DFT results

DFT (r2SCAN) gives the N 1s core level of Ti7NbN8 (Fm-3m) (reference: TiN, in space group 225) a binding energy from the Fermi level of 397.30 eV, a binding energy shift of 0.13 eV, an initial state part of the shift of 0.10 eV and a screening part of the shift of 0.02 eV.
DFT (r2SCAN) predicts that the B 1s core level of tetragonal Nb3B2 (P4/mbm) (reference: ZrB2, in space group 191) has a binding energy from the Fermi level of 187.05 eV, a binding energy shift of -0.85 eV, an initial state part of the shift of -0.54 eV and a screening part of the shift of -0.30 eV.
DFT (r2SCAN) predicts that the Co 2p core level of cubic AlCoMn2 (F-43m) (reference: CoTe2, in space group 164) has a binding energy from the Fermi level of 778.47 eV, a binding energy shift of 0.41 eV, an initial state part of the shift of 0.57 eV and a screening part of the shift of -0.16 eV.
r²SCAN+U predicts that the Ca 2p3/2 core level of CaMn3V4O12 (C2/m) (remark: The crystal has few states at the Fermi level, so the lifted electron may raise that level in the supercell, and the energy with it. In r2SCAN such crystals' lines lay up to 0.8 eV above those with the electron taken out) has a binding energy from the Fermi level of 348.08 eV.
DFT (r2SCAN) predicts that the Fe 2p core level of tetragonal Bi2FeLa4 (I4/mmm) (reference: LaFePO, in space group 129) has a binding energy from the Fermi level of 706.60 eV, a binding energy shift of -0.20 eV, an initial state part of the shift of -0.37 eV and a screening part of the shift of 0.18 eV.
DFT (r2SCAN) gives the Sc 2p core level of monoclinic InSc2Rb2Te6 (C2/m) (reference: scandium, in space group 194) a binding energy from the Fermi level of 399.12 eV, a binding energy shift of 0.82 eV, an initial state part of the shift of 0.27 eV and a screening part of the shift of 0.55 eV.